ωB97M-V//r2SCAN+rVV10 gives the reaction Zr* + F* + Htfac(g) → Zr(tfac)* + HF(g) (tfac = trifluoroacetylacetonate) at a top Zr atom (originally bonded to 6 F; already out on the surface, 6.4 Å from its lattice site) on fluorinated monoclinic ZrO2(-111), with 18.0 F per nm² (in a rebuilt form of the surface, 1.33 nm² cell) (remark: not checked against measurements; the surface has many rebuilt forms, and lower ones may exist; the surface is metastable, as it has a lower form) a reaction energy ΔE for taking up the ligand of -1.17 eV.